DFT results

Formula; Symmetry; System; Method; Remark; Formation energy [eV]
Ru3PtNi3Ge4; P3m1; neutral Ge vacancy (VGe) (8-fold site), 33-atom simulation cell, with respect to the elemental phases; DFT-HSE06; doubtful: it includes the strain energy of another functional's geometry; 3.2